According to RPBE on rescaled r2SCAN geometries, nitrogen trapped by the hafnium vacancy in hafnium diboride (space group P6/mmm) (nearest neighbors of N: 2 B) (remark: not checked against measurements) has a vacancy trapping energy of interstitial nitrogen neglecting zero-point energy (positive when trapping is favorable) of 1.08 eV and a trapping energy of interstitial nitrogen at the vacancy (positive if trapping is favourable, including r2SCAN zero-point energy) of 1.10 eV.

At the r2SCAN+rVV10 on rescaled r2SCAN geometries level, nitrogen trapped by the aluminum vacancy in vanadium aluminium carbide (space group P63/mmc) (nitrogen with 2 Al and 2 V in its coordination shell) (remark: not checked against measurements) shows a vacancy trapping energy of interstitial nitrogen neglecting zero-point energy (positive when trapping is favorable) of 0.23 eV and a trapping energy of interstitial nitrogen at the vacancy (positive if trapping is favourable, including r2SCAN zero-point energy) of 0.25 eV.